[r2SCAN meta-GGA] Cu2InAlSeS3 in P1, no. 1: bulk modulus B = 76 GPa
[r²SCAN+U] Ba2YWO6 in P42/m, no. 84: bulk modulus B = 144 GPa
[r2SCAN meta-GGA] Fe2Ir in C2/m, no. 12: bulk modulus B = 212 GPa
[r2SCAN meta-GGA] Tm5Ir2 in C2/c, no. 15: bulk modulus B = 79 GPa
[r2SCAN meta-GGA] AgTaO2(SeO3) in Pbcm, no. 57: bulk modulus B = 85 GPa
[r2SCAN meta-GGA] CaZnSn in P63/mmc, no. 194: bulk modulus B = 47 GPa
[r2SCAN meta-GGA] LaNi3Pt2 in Cmmm, no. 65: bulk modulus B = 168 GPa
[r2SCAN meta-GGA] YTiIrO6 in C2/c, no. 15: bulk modulus B = 165 GPa